First-principles data

initially bare Cu(110), after adsorbing 8.4 S per nm², reaction H2S(g) → S(surface) + H2(g), 0.72 nm² cell / RPBE//r²SCAN+rVV10 (remark: r2SCAN+rVV10 missed its lab check; a rebuilt layer, which a real surface needn't reach) / mean energy of reaction for building up this coverage from zero: -0.75 eV